Simulation summary

crystal & space group & case & method & calculated widest band gap in the vicinity of the Fermi level [eV] & calculated highest occupied to lowest unoccupied eigenvalue gap [eV] & net spin magnetisation per cell [μB] & largest local spin magnetic moment μ$_{spin}$ [μB] \\
\hline
orthorhombic ordered Hf$_{0.25}$Zr$_{0.75}$O$_{2}$ & C222, #21 & $\mathrm{Nb_{Zr}}$ center (site 1 of 2), on 1 of 12 sublattice sites & HSE06 & 3.694 & 1.612 & 1 & 0.573 \\